DFT results

revTPSS predicts that Hf4FeP (P4/mcc) has a DOS within ~0.4 eV of EF of 0.906 states/eV per atom.
r2SCAN+rVV10 gives the point defect Zn_Ga (site 3 of 7) in Ga7P5Sb2 (Cm) (1 in 21) a substitution energy E_sub of 0.0 eV.
PBEsol+D3 predicts that GaAlS3 (Cmc2_1) (remark: doubtful: it includes the strain energy of another functional's geometry) has a formation enthalpy of -1.0 eV atom⁻¹.
PBEsol0 predicts that Zn substituting for Hg in CdHg3Se3Te (R3m) (1 in 12) has a calculated width of the largest electronic gap close to EF of 0.828 eV and a calculated E_gap (HOMO-LUMO) of 0.828 eV.